First-principles data

4H-SiC (P63mc) with Se on 2.78% of the C sites (1.3×10²¹ cm⁻³) (periodic array of neutral dopants, site beside 4 Si (hexagonal), at the undoped r2SCAN lattice, site symmetry m) was studied in r2SCAN (remark: not checked against measurements; another form is close in energy, and other methods may prefer it), where its mean Se nearest-neighbour bond length equals 2.283 Å, its length of the shortest bond to selenium equals 2.229 Å, its longest bond length around Se equals 2.434 Å, its off-site displacement of the selenium atom equals 0.12 Å, its average bond length of the replaced host atom before doping equals 1.886 Å and its direction-averaged linear strain of the lattice at zero stress equals 0.665 %.